[DFT-PBEsol] AuIn4P2 in C2/m, no. 12: calculated bandgap energy = 0.00 eV
[PET-MAD-S 1.6 (machine-learned potential)] PtTe2 (platinum ditelluride) in Pa-3, no. 205: v_L (polycrystal) = 3.145 km/s, transverse sound velocity v_t of the polycrystalline aggregate = 0.963 km/s, elastic-constant Debye temperature T_D = 111.9 K
[DFT (LDA)] Sc2InS in R-3m, no. 166, uniaxially strained by -3% along [1-100]: volume per atom = 19.3 Å^3/atom
[DFT-PBEsol] GdSc2ZnN in P4/mmm, no. 123, 10 GPa: average DOS within approximately ±0.2 eV of the Fermi level = 0.724 states/eV per atom, spin polarization P close to the Fermi level = -21.04 %, largest on-site spin moment = 6.910 μ_B
[DFT-HSE06] AgMnInTe3 in Cm, no. 8, 120° spiral spin structure: calculated bandgap energy = 1.42 eV
[DFT-HSE06] Ti7Ni6 in R-3m, no. 166: formation enthalpy = -0.27 eV per atom
[DFT (LDA)] ZrTeHI in R3m: electron band mass = 0.51 m₀
[DFT-PBEsol] CdCN2 in R-3m: shear modulus (VRH average) = 24.26 GPa, E_VRH = 67.25 GPa, elastic stiffness c11 = 119.8 GPa, elastic stiffness c12 = 61.80 GPa, elastic stiffness c13 = 81.81 GPa
[PET-OMat-S (machine-learned potential)] YIn4 in P21/m: formation enthalpy = -0.30 eV per atom
[DFT-r2SCAN] NaCN (sodium cyanide) in Cc, no. 9, 0.5 GPa: electron band mass = 0.91 m₀
[DFT-r2SCAN] ordered Hf0.5Zr1.5MoGe2 in Amm2, no. 38: formation enthalpy = -0.73 eV per atom
[optB88-vdW] ordered TaW0.8Mo0.2 in P4/mmm, no. 123, +3% [110] uniaxial strain, lateral dimensions fixed: average DOS within approximately ±0.2 eV of the Fermi level = 0.697 states/eV per atom
[DFT-HSE06] La3CuZrS7 in P63, no. 173: electron band mass = 0.68 m₀
[DFT-r2SCAN] AgNi2IO6 in R3, no. 146 (remark: not the ground state): elastic stiffness c44 = 29.39 GPa, largest on-site spin moment = 1.698 μ_B, ν_H = 0.365, v_L (polycrystal) = 5.535 km/s, transverse sound velocity v_t of the polycrystalline aggregate = 2.553 km/s, elastic-constant Debye temperature T_D = 379.2 K
[rVV10] C5H13Cl3N2Zn in P21, no. 4, 6 GPa: electron band mass = 1.41 m₀
[DFT-PBEsol] MgMnMo2O8 in P2, +0.5% biaxial strain in the (010) plane: directional harmonic mean hole mass ⟨1/m_h*⟩⁻¹ = 0.966 m₀, largest on-site spin moment = 4.125 μ_B, strain-induced change in total energy = 0.331 meV/atom, mean in-plane normal stress in the tension-positive convention = 1.246 GPa
[DFT-r2SCAN] ordered Nb3As0.75P0.25 in Fm-3, no. 202: volume per atom = 16.6 Å^3/atom
[DFT-HSE06] Ni2AuZn in P4/mmm, no. 123 (remark: doubtful: the cell isn't fully relaxed): formation enthalpy = -0.08 eV per atom
[DFT-HSE06] Nb2W4C3N3 in P3m1: K_0 = 385 GPa
[DFT (LDA)] TiB3 in R-3m, no. 166: average DOS within approximately ±0.2 eV of the Fermi level = 0.293 states/eV per atom
[r²SCAN+D4+SOC] C12H8AuN5O3 in C2, no. 5, (001) biaxial strain, ε = +0.75%: strain-induced change in total energy = 0.109 meV/atom, mean in-plane normal stress in the tension-positive convention = 0.235 GPa
[CHGNet 0.3.0 (machine-learned potential)] Fe2Cr3O12 in P21/c (remark: not the ground state; without LO-TO splitting): highest-frequency Γ mode without LO–TO splitting = 843 cm⁻¹
[DFT-r2SCAN] La2Fe2CoPtB4 in C222, +0.75% uniaxial strain along [001]: average DOS within approximately ±0.2 eV of the Fermi level = 0.449 states/eV per atom, strain-induced change in total energy = 0.691 meV/atom, uniaxial stress (tension positive) = 2.170 GPa
[DFT-PBEsol] Pd2PtAuZn in Cmcm, no. 63 (remark: without LO-TO splitting): highest-frequency Γ mode without LO–TO splitting = 228 cm⁻¹
[DFT-r2SCAN] HgZnSeTe in C2, P1 order with 50% unlike pairs: electron band mass = 0.04 m₀
[DFT-PBEsol] MnCo2Ni9 in P4/mmm, no. 123: transverse sound velocity v_t of the polycrystalline aggregate = 3.444 km/s, elastic-constant Debye temperature T_D = 521.2 K
[HSE03] Cd2InVAs4 in I-4, no. 82, (001) biaxial strain, ε = +1.5% (remark: doubtful: the k-points may have missed a band edge, or a crossing of bands): calculated bandgap energy = 0.42 eV
[DFT-r2SCAN] CaTl2Se2O8 in R-3m, no. 166 (remark: doubtful: the cell is unstable against strain in DFT): K_0 = 35 GPa
[DFT-HSE06] ZrGa12 in Fm-3m, no. 225: average DOS within approximately ±0.4 eV of the Fermi level = 0.348 states/eV per atom, shear modulus (VRH average) = 13.86 GPa, E_VRH = 38.54 GPa, elastic stiffness c11 = 60.25 GPa, elastic stiffness c12 = 57.65 GPa, elastic stiffness c44 = 40.15 GPa
[DFT-PBEsol] AlCo3 in Pm-3m, no. 221, (001) in-plane biaxial strain of +3%, no out-of-plane cell relaxation: mean distance to the closest neighbouring atom = 2.531 angstrom, smallest first-neighbour distance of cobalt = 2.531 angstrom, largest Co–ligand distance in the first coordination shell = 2.569 angstrom
[MACE-MPA-0 (machine-learned potential)] CoCr2Se4 in C2/m, +3% biaxial strain in the (001) plane, other dimensions held: strain-induced change in total energy = 14.70 meV/atom, mean in-plane normal stress in the tension-positive convention = 3.804 GPa
[PET-OMat-S (machine-learned potential)] ZrBi2 in Pnma, no. 62: volume per atom = 27.3 Å^3/atom